DFT (r2SCAN) run on rhombohedral BaRhIrZn (space group R3m) finished: wavelength (dip in reflectance) = 410 nm, reflectance (dip in reflectance) = 43 %
DFT (r2SCAN) run on cubic UHO (space group F-43m) finished: wavelength (dip in reflectance) = 600 nm, reflectance (dip in reflectance) = 21 %
DFT (r2SCAN) run on tetragonal Y5Ru4Sn (space group P4/mmm) finished: wavelength (dip in reflectance) = 460 nm, reflectance (dip in reflectance) = 42 %
DFT (r2SCAN) run on orthorhombic Ca2CuGeSi2 (space group Fmmm) finished: wavelength (dip in reflectance) = 390 nm, reflectance (dip in reflectance) = 42 %